Simulation summary

r2SCAN gives intergranular diffusion of S along the Σ5 (310)[001] symmetrical tilt boundary in fcc Rh (remark: this method missed its lab check) an energy difference between substitutional S and the most stable state of S there of 0.41 eV, a substitutional sulfur–rhodium vacancy pair energy relative to the most stable sulfur state there of 0.95 eV and a relative energy of the S interstitial or interstitialcy, referenced to the most stable S state there of 0.00 eV.
r2SCAN predicts that sulfur interfacial diffusion at the coincidence-lattice interface of Cu(111) against Ta-terminated WC-type TaN(0001) (periodic interface cell with 4:3 surface cells, 30° between the lattices, TaN strain -0.6% × -0.6%) (remark: this method missed its lab check; an idealized interface) has an energy difference between substitutional S and the most stable state of S there of 0.03 eV and a substitutional sulfur–copper vacancy pair energy relative to the most stable sulfur state there of 0.00 eV.
r2SCAN gives S diffusion along the Σ = 9 (114)[1-10] symmetric tilt boundary in body-centered cubic Mo (remark: this method missed its lab check) an energy difference between substitutional S and the most stable state of S there of 0.38 eV, a substitutional sulfur–molybdenum vacancy pair energy relative to the most stable sulfur state there of 1.89 eV and a relative energy of the S interstitial or interstitialcy, referenced to the most stable S state there of 0.00 eV.
RPBE gives S diffusion along the coincidence interface of Cu(111) with bcc Ta(110) (near-coincidence match 14:10, rotated through 10.2°, Ta layer strained in plane by 3.1% and -2.7%) (remark: the same calculation in r2SCAN missed its lab check; an idealized interface) an energy difference between substitutional S and the most stable state of S there of 0.52 eV, a substitutional sulfur–copper vacancy pair energy relative to the most stable sulfur state there of 0.64 eV and a relative energy of the S interstitial or interstitialcy, referenced to the most stable S state there of 0.00 eV.